Crystal & Space group & System & Functional & Remark & Result \\
\hline
CuCdSe2 & R3m & - & PBE+SOC & - & electronic DOS in a window of about ±0.2 eV centered on the Fermi energy 0.586 states/eV per atom; average band velocity magnitude at E$_{F}$ 3.862 10⁵ m/s \\
PdCoSe2 & R-3m & -1.2% biaxial strain in the (0001) plane & PBE & - & strain along the (0001) plane normal 0.649 % \\
half-Heusler HfPtSn & - & - & PBE & without LO-TO splitting & top zone-centre optical mode 166 cm-1 \\
In$_{2}$B$_{4}$N$_{3}$Sb$_{3}$ & No. 156 & - & r²SCAN+SOC & doubtful: it includes the strain energy of another functional's geometry & formation energy 0.41 eV per atom \\
BiRuO$_{3}$ & No. 160 & - & LDA+U & - & electronic DOS in a window of about ±0.2 eV centered on the Fermi energy 0.684 states/eV per atom; largest local spin magnetic moment μ$_{spin}$ 0.014 μ_B \\
Pb$_{2}$CGe & No. 160 & on the lattice of Sn2CGe & PBEsol & - & ⟨d$_{NN}$⟩ 2.329 Å; d$_{avg}$ (Pb site to first-shell neighbours) 2.298 Å \\
YCuCr$_{3}$O$_{8}$ & No. 156 & - & r2SCAN & - & largest local spin magnetic moment μ$_{spin}$ 2.480 μ_B \\
YTiZr$_{2}$ & No. 156 & -1% biaxial strain in the (0001) plane & PET-OMAD-S (machine-learned potential) & - & atomic volume 22.4 Å3/atom \\
Cd$_{3}$Mg$_{4}$O$_{7}$ & No. 44 & - & r2SCAN & - & formation energy -2.15 eV per atom \\
InGaSe2 & P-6m2 & - & GW (G₀W₀@PBE) & - & calculated band gap 1.13 eV \\
BiGaN2 & R-3m & - & optB86b-vdW & - & electronic DOS in a window of about ±0.2 eV centered on the Fermi energy 0.075 states/eV per atom \\
Cu3Mn & Pmmm & - & MACE-MPA-0 (machine-learned potential) & not the ground state & lowest optical phonon frequency at Γ (imaginary shown as negative) 120.5 cm-1 \\
ZnFe$_{2}$Se$_{4}$ & No. 227 & - & PBE & not the ground state & atomic volume 19.2 Å3/atom \\
BaSr$_{2}$Ti$_{3}$O$_{9}$ & No. 164 & +2.25% biaxial strain in the (0001) plane, other dimensions held & r2SCAN & doubtful: the result may have an error that comes from the set-up or the analysis & hole effective mass (harmonic mean over directions) 1.275 m0 \\
Au$_{3}$Zn & No. 221 & - & PET-OMat-S (machine-learned potential) & without LO-TO splitting & top zone-centre optical mode 135 cm-1 \\
W$_{2}$Ti$_{2}$C$_{3}$Si & No. 164 & +2.4% shear strain between [11-20] and [1-100] & PET-OMAD-S (machine-learned potential) & - & energy difference ΔE with respect to the unstrained lattice 2.509 meV atom⁻¹; shear component of the stress tensor 2.957 GPa \\